First-principles data

| crystal | symmetry | system | functional | remark | E_vac − E_F [eV] |
|---|---|---|---|---|---|
| Bi2AsSe | R-3m | (11-20) face, 10.2 Å film | hybrid DFT (HSE06) | doubtful | 4.19 |
| Mg4IrCu2 | - | (0001) surface slab, about 14 Å thick (on the ordered crystal's own axes), with In for the outermost Mg | v2-sregTM | doubtful | 4.40 |
| SrMgAu | Pnma | (001) face, 13.4 Å film | DFT (LDA) | - | 1.79 |
| Rh2CuAl3 | P4/mmm | (101) face, 11.2 Å film | OFR2 | - | 4.07 |
| Y3PtAl3Ge2 | P-62m | (10-10) face, 12.0 Å film | r2SCAN+D3(BJ)+SOC | - | 2.99 |
| Pd2AsTe | - | (11-20) surface slab, about 8 Å thick, with S for the outermost Te | HSE12s | - | 5.22 |
| Y4C2Te | R-3m | (11-20) face, 5.5 Å film | DFT (r2SCAN) | - | 3.12 |
| CrAl2 | I41/amd | (001) face, 17.3 Å film | hybrid DFT (HSE06) | - | 4.55 |
| NP-LaPdSn | - | (001) face, 4.0 Å film | DFT (r2SCAN) | - | 2.69 |
| Hf2Nb3C2N3 | C2/m | (100) face, 18.4 Å film | DFT-PBEsol | - | 4.62 |
| MnNiP | P4/nmm | (100) face, 8.4 Å film | DFT-PBEsol | - | 4.74 |
| YRu2GeSi | - | (100) surface slab, about 8 Å thick | hybrid DFT (HSE06) | doubtful: this k-mesh is coarse for a metal | 4.41 |
| CrIr5 | Cmmm | (010) face, 5.7 Å film | r2SCAN+SOC | doubtful | 5.25 |
| Y5Cu4Al | P4/mmm | (110) surface, 4.9 Å film | DFT-PBEsol | - | 3.17 |
| MoCo2Al | P4/mmm | (110) face, 7.6 Å film | DFT (r2SCAN) | - | 4.68 |
| Zr6Ga2Al | - | (10-10) surface slab, about 13 Å thick (on the ordered crystal's own axes), with Zn for the outermost Ga | DFT (r2SCAN) | - | 3.63 |
| ScRuIn | I4mm | (110) face, 9.5 Å film | DFT (r2SCAN) | - | 4.18 |
| NbSiSb | P4/nmm | (100) face, 9.1 Å film | hybrid DFT (HSE06) | - | 4.39 |
| Ti2RuAl3 | P63/mmc | (10-10) surface, 13.2 Å film | hybrid DFT (HSE06) | - | 3.92 |
| YCo4Sn2Ge4 | I-42m | (100) surface, 9.8 Å film | rev-vdW-DF2 | - | 4.68 |
| MgRuGa | Amm2 | (100) face, 6.3 Å film | mBEEF | - | 4.42 |
| Cu8As | I4/mmm | (100) face, 7.7 Å film | DFT-PBEsol | doubtful | 4.45 |
| TiNiSb | F-43m | (110) surface, 8.3 Å film | HISS | - | 4.43 |
| Nb3Rh7 | C2/m | (100) face, 6.9 Å film | r2SCAN+D3(BJ)-ATM | - | 3.90 |